{"formula": "Hf₄Ag₃PdCu₄", "sg": "No. 38", "xc": "r²SCAN", "density of states within about 0.4 eV of the Fermi level [states/eV per atom]": 0.419, "energy relative to the I4mm order [meV/atom]": -1.396}
{"formula": "MgCoAgIn", "sg": "No. 111", "case": "keeping the MgIrAgIn lattice", "xc": "GGA-PBEsol", "remark": "doubtful", "density of states within about 0.4 eV of the Fermi level [states/eV per atom]": 0.672, "spin polarisation near the Fermi level [%]": -2.02, "largest spin moment on one atom [μB]": 1.249}
{"formula": "TaRh₂", "sg": "No. 62", "xc": "r²SCAN", "density of states within about 0.4 eV of the Fermi level [states/eV per atom]": 0.572}
{"formula": "CrPd₉Ag₂", "sg": "No. 123", "case": "↑↓↑↓ spin stacking of (110) planes", "xc": "MVS", "density of states within about 0.4 eV of the Fermi level [states/eV per atom]": 1.057, "largest spin moment on one atom [μB]": 3.506}
{"formula": "ordered Hf₀.₅Ti₀.₅PdNiAl", "sg": "No. 31", "case": "-2% (001) biaxial strain", "xc": "GGA-PBEsol", "density of states within about 0.4 eV of the Fermi level [states/eV per atom]": 0.680, "energy relative to the unstrained cell [meV/atom]": 3.885, "mean in-plane stress, positive in tension [GPa]": -1.787}
{"formula": "Hf₄GaS₈", "sg": "No. 216", "xc": "LAK", "density of states within about 0.4 eV of the Fermi level [states/eV per atom]": 0.393}
{"formula": "VMo₃S₇Te", "sg": "No. 156", "case": "keeping the TaMo₃S₇Te lattice", "xc": "BEEF-vdW", "density of states within about 0.4 eV of the Fermi level [states/eV per atom]": 0.201, "spin polarisation near the Fermi level [%]": -29.33, "largest spin moment on one atom [μB]": 0.788}
{"formula": "Ta2HfGe3C6", "sg": "P3m1", "xc": "HSE", "density of states within about 0.4 eV of the Fermi level [states/eV per atom]": 0.246}
{"formula": "MgAgZn₂Se₄", "sg": "No. 40", "xc": "mBEEF", "density of states within about 0.4 eV of the Fermi level [states/eV per atom]": 0.395}
{"formula": "V₄Ru₈Ga₃Si", "sg": "No. 47", "case": "-1% strain applied along the [010] axis", "xc": "r²SCAN", "density of states within about 0.4 eV of the Fermi level [states/eV per atom]": 0.505, "energy relative to the unstrained cell [meV/atom]": 1.411, "uniaxial stress, positive in tension [GPa]": -3.361}
{"formula": "NaLaNiCuAs₂", "sg": "No. 187", "case": "-1.6% (0001) biaxial strain", "xc": "r²SCAN", "density of states within about 0.4 eV of the Fermi level [states/eV per atom]": 0.452, "energy relative to the unstrained cell [meV/atom]": 6.819, "mean in-plane stress, positive in tension [GPa]": -3.435}
{"formula": "W₂VSnS₈", "sg": "No. 156", "xc": "DFT-LDA", "density of states within about 0.4 eV of the Fermi level [states/eV per atom]": 0.427, "spin polarisation near the Fermi level [%]": 9.98, "largest spin moment on one atom [μB]": 0.704}
{"formula": "Fe₃Au₈", "sg": "No. 12", "xc": "AM05", "density of states within about 0.4 eV of the Fermi level [states/eV per atom]": 0.913, "spin polarisation near the Fermi level [%]": -69.25, "largest spin moment on one atom [μB]": 3.127}
{"formula": "YMnC₂", "sg": "No. 63", "case": "↑↓↑↓ spin order", "xc": "HSE", "density of states within about 0.4 eV of the Fermi level [states/eV per atom]": 0.193, "largest spin moment on one atom [μB]": 2.242}
{"formula": "NbW₃Se₅Te₃", "sg": "No. 156", "xc": "DFT-LDA", "density of states within about 0.4 eV of the Fermi level [states/eV per atom]": 0.268}
{"formula": "niobium ditelluride", "sg": "No. 205", "xc": "r2SCAN+D3(BJ)", "density of states within about 0.4 eV of the Fermi level [states/eV per atom]": 1.231, "energy relative to the C2/m structure [meV/atom]": 406.4}
{"formula": "C₁₀H₄Bi₂S₂", "sg": "No. 14", "xc": "DFT-LDA", "density of states within about 0.4 eV of the Fermi level [states/eV per atom]": 0.096}
{"formula": "Ti₅Al₄", "sg": "No. 193", "case": "keeping the Zr₅Al₄ lattice", "xc": "HSE", "density of states within about 0.4 eV of the Fermi level [states/eV per atom]": 0.633, "spin polarisation near the Fermi level [%]": -6.53, "largest spin moment on one atom [μB]": 1.063}
{"formula": "Fe₃Al₂Si₄", "sg": "No. 63", "xc": "HSE", "density of states within about 0.4 eV of the Fermi level [states/eV per atom]": 0.136}
{"formula": "Ir₂Pb₅", "sg": "No. 15", "case": "keeping the Ir₂In₅ lattice", "xc": "GGA-PBEsol", "density of states within about 0.4 eV of the Fermi level [states/eV per atom]": 0.530}
{"formula": "Bi2SbS4", "sg": "Imma", "case": "+2% uniaxial strain along [100], other dimensions held", "xc": "DFT-LDA", "density of states within about 0.4 eV of the Fermi level [states/eV per atom]": 0.349}
{"formula": "ordered HfS₀.₄Se₁.₂Te₀.₄", "sg": "No. 156", "case": "(0001) plane strained biaxially by +2.4%, remaining dimensions unchanged", "xc": "v2-sregTM", "density of states within about 0.4 eV of the Fermi level [states/eV per atom]": 0.184}
{"formula": "NbSi", "sg": "No. 216", "xc": "r²SCAN", "density of states within about 0.4 eV of the Fermi level [states/eV per atom]": 0.898, "energy relative to the Cmmm structure [meV/atom]": 1201}
{"formula": "URh₂Ga₂", "sg": "No. 69", "xc": "HSE", "density of states within about 0.4 eV of the Fermi level [states/eV per atom]": 0.427, "largest spin moment on one atom [μB]": 2.609}
{"formula": "ordered AgBa₀.₅Sr₀.₂₅Ca₀.₂₅Bi", "sg": "No. 12", "xc": "r2SCAN+SOC", "density of states within about 0.4 eV of the Fermi level [states/eV per atom]": 0.086}
{"formula": "PbGe₁₄Si", "sg": "No. 156", "case": "under an applied pressure of 3 GPa", "xc": "GFN1-xTB (tight binding)", "density of states within about 0.4 eV of the Fermi level [states/eV per atom]": 0.110}
{"formula": "B₁₃P₂", "sg": "No. 166", "xc": "SCAN", "density of states within about 0.4 eV of the Fermi level [states/eV per atom]": 0.194}
{"formula": "Ag12In3Sn", "sg": "P4/mmm", "xc": "GGA-PBEsol", "density of states within about 0.4 eV of the Fermi level [states/eV per atom]": 0.298}
{"formula": "ordered Sc₄Pt₂CuZn₀.₅Cd₀.₅", "sg": "No. 10", "case": "-1.6% (001) biaxial strain", "xc": "GGA-PBEsol", "density of states within about 0.4 eV of the Fermi level [states/eV per atom]": 0.658, "energy relative to the unstrained cell [meV/atom]": 5.295, "mean in-plane stress, positive in tension [GPa]": -3.121}
{"formula": "GeTeSe", "sg": "No. 164", "xc": "TM", "density of states within about 0.4 eV of the Fermi level [states/eV per atom]": 0.513}
{"formula": "CaTiIrAl", "sg": "P4222", "xc": "BLYP", "remark": "doubtful", "density of states within about 0.4 eV of the Fermi level [states/eV per atom]": 0.503}
{"formula": "MnSn₂TaO₈", "sg": "No. 65", "xc": "AM05", "density of states within about 0.4 eV of the Fermi level [states/eV per atom]": 0.175, "spin polarisation near the Fermi level [%]": 99.42, "largest spin moment on one atom [μB]": 3.576}